First-principles data

crystal  case  method  remark  result
the reaction Ru(acac)3* → Ru(acac)2* + acac* on Ru(10-15) precovered with 8.9 H per nm²  1.69 nm² cell, acac: acetylacetonate  RPBE//rev-vdW-DF2  -  transition-state energy referenced to the vapour-phase reactant 1.38 eV; difference in gas-referenced transition-state energy between the covered and clean surfaces (covered − clean) 1.86 eV
the reaction (CH3)3CNH2* → (CH3)3CNH* + H* on Mo(110) precovered with 1.7 PhEt per nm²  1.75 nm² cell, PhEt: ethylbenzene  RPBE//rev-vdW-DF2  the barrier may be too high, as the path starts above the reactants' lowest state; the layer rearranges into a higher form than its reference, and a lower one may exist; the search may have missed a lower arrangement of the layer; any barrier to entering the layer is left out  transition-state energy referenced to the vapour-phase reactant 1.28 eV